Calculated properties

PBE0-D3(BJ)//ωB97X-D3(BJ) gives the gas-phase dissociative ionization e⁻ + SnH2(NMe2) → SnH2 + NMe2⁺ + 2 e⁻ (remark: not checked against measurements; a ground state's spin is unsure; the ion is taken intact, though it has a lower isomer) a thermodynamic energy threshold E_thr at 0 K of 10.28 eV.

DD-PBE0 gives a substitutional chlorine impurity (Cl_O) in an amorphous oxide of In and Zn in the atomic ratio 2:1 (at an O site originally bonded to In at 2.10 Å, In at 2.18 Å, In at 2.26 Å, In at 2.26 Å) (remark: a learned potential made the glass; not checked against measurements; one site in one model) a ΔE for filling V_O with ½Cl2 (q = 0 → +1, EF = E_CBM, negative if favorable) of -2.19 eV and a ΔE for filling V_O with ½Cl2 (q = +2 → +1, EF = E_CBM, negative if favorable) of -1.99 eV.

r²SCAN on r²SCAN+rVV10 geometries gives an F atom (bonded to 2 Mo of the surface) of the adsorbed product of the step WF5* → WF4* + F* (earlier: WF6 dissociates at its bond to F) on bare Mo(110) (coverage 0.89 per nm²) (remark: the product may have lower forms) a Q_Bader of F (ground state) of -0.73 e, a Bader charge on F in the core-hole state, including the charge of the hole of -0.07 e and a Bader electrons gained by the adsorbate upon core-hole creation (overestimates the charge transfer) of 0.38.

r²SCAN-D4//ωB97X-D3(BJ) predicts that the gas-phase dissociative electron attachment e⁻ + SiMe3(OiPr) → SiMe3⁻ + OiPr (remark: not checked against measurements) has a thermodynamic energy threshold E_thr at 0 K of 4.10 eV.

ωB97X-D3(BJ) gives the product complex of the vapor-phase ligand redistribution MoOF4 + AlH(CH3)2 → MoH(O)F3 + Al(CH3)2F (singlet) an interatomic distance R(Mo-F) for the bond cleaved during the reaction of 4.26 Å, a MBO(Mo–F) for the bond broken during the reaction of 0.00, an interatomic distance R(Al-H) for the bond cleaved during the reaction of 3.13 Å, a MBO(Al–H) for the bond broken during the reaction of 0.00, a separation of the molybdenum and hydrogen atoms between which the reaction forms a bond of 1.66 Å and a Mayer bond index of the Mo-H bond that the reaction creates of 0.93.

DFT (r2SCAN) gives an O atom (bonded to 4 In; 3.35 Å from the defect) at interstitial H (charge -1; as H on metal; nearest metals Zn at 1.8 Å, In at 1.8 Å, In at 2.6 Å, In at 3.2 Å and Ga at 3.3 Å) in amorphous InGaZnO4 (remark: not checked against measurements; a learned potential made the glass; usually not the lowest form at this charge; includes a lasting rearrangement of the glass; without the cell's charged background, about 0.2 eV higher per unit of positive charge; with the core hole its sign may differ) an initial-state O 1s core-level binding energy shift relative to the O average in the defect-free film of 0.13 eV and an initial-state ΔBE(O 1s) vs. the same atom without the defect of 0.12 eV.

RPBE//r²SCAN+rVV10 predicts that the removal of one surface atom as AlF3(g) on AlN(10-10), with one F on each top Al and one H on each top N, after replacing 3.2 N per nm² by 3 F each (0.93 nm² cell) (remark: not checked against measurements; a rebuilt layer, which a real surface needn't reach; an upper bound) has a removal energy at the easiest site found, with any ligands taken from the surface of 0.85 eV.

LDA on r²SCAN+rVV10 geometries predicts that a free-standing (112) film of 7 cation layers cut from tetragonal (P42/nmc) HfO2 (indexed on a 3.6 × 3.6 × 5.2 Å cell, bare) (remark: not checked against measurements) has a bulk energy of the parent phase with respect to monoclinic P21/c bulk of 114.6 meV per cation.